amorphous Hf0.46Al0.44La0.05Si0.05O1.627N0.086 by r2SCAN with HSE06's shift (remark: a learned potential made the glass) → calculated optical band gap Eg from the Tauc plot 5.35 eV, n(633 nm) 1.939
amorphous 51.3La2O3–16.8Y2O3–31.9TiO2 (mol%) by r2SCAN+rVV10 (remark: a learned potential made the glass) → volumetric mass density 5.708 g/cm^3, Young's modulus E 90.9 GPa, average cation coordination 6.39, bond length averaged over all bonds 2.356 Å, ΔE_form -3.68 eV per atom
amorphous 93TiO2–7Ta2O5 (mol%) by r2SCAN+rVV10 (remark: a learned potential made the glass) → volumetric mass density 4.601 g/cm^3, Young's modulus E 120 GPa, average cation coordination 5.68, bond length averaged over all bonds 1.944 Å, ΔE_form -3.25 eV per atom
amorphous 64Y2O3–36Ta2O5 (mol%) by r2SCAN+rVV10 (remark: a learned potential made the glass) → volumetric mass density 6.488 g/cm^3, Young's modulus E 113 GPa, average cation coordination 6.41, bond length averaged over all bonds 2.206 Å, ΔE_form -3.58 eV per atom
amorphous 25In2O3–42.5SnO2–32.5SiO2 (mol%) by DFT (r2SCAN) (remark: a learned potential made the glass) → static relative permittivity 12.7
amorphous Zn78In22 oxide by r2SCAN+rVV10 (remark: a learned potential made the glass) → volumetric mass density 5.852 g/cm^3, Young's modulus E 90.3 GPa, average cation coordination 4.39, bond length averaged over all bonds 2.031 Å, ΔE_form -1.57 eV per atom
amorphous Ta72Hf28 oxide by DFT (r2SCAN) (remark: a learned potential made the glass) → static relative permittivity 19.6
amorphous 41ZnO–30MgO–19GeO2–10SnO2 (mol%) by DFT (r2SCAN) (remark: a learned potential made the glass) → static relative permittivity 10.6
amorphous Si0.73B0.27O0.369N0.997 by r2SCAN with HSE06's shift (remark: a learned potential made the glass) → calculated optical band gap Eg from the Tauc plot 4.53 eV, n(633 nm) 1.882
Fe65Ni19B16 glass by DFT (r2SCAN) (remark: a learned potential made the glass) → volumetric mass density 7.645 g/cm^3, CN_avg 12.3, bond length averaged over all bonds 2.476 Å, ΔE_form 0.0325 eV per atom
amorphous Sb34Te66 by r2SCAN+rVV10 (remark: a learned potential made the glass) → volumetric mass density 5.916 g/cm^3, Young's modulus E 22.4 GPa, CN_avg 2.58, bond length averaged over all bonds 2.900 Å, ΔE_form 0.00921 eV per atom
amorphous 45La2O3–21.7Al2O3–18.3SiO2–15TiO2 (mol%) by a learned potential → volumetric mass density 4.952 g/cm^3, number density 67.41 atoms/nm³, mean coordination of the cations 5.833